Computed values

Crystal & Space group & Case & Method & Result \\
\hline
Cd2HgO3 & R-3m & (11-20) surface, 3.4 Å film & hybrid DFT (HSE06) & ionisation energy 6.26 eV \\
Hf4S7Se & - & sheet & HSE12 & E_vac − E_CBM 4.85 eV \\
PbF3 & Fm-3m & - & hybrid DFT (HSE06) & cell volume per atom 22.9 Å3/atom \\
Al6Pt2W3Nb & R3m & - & vdW-DF3-opt2 & formation energy -0.39 eV atom⁻¹ \\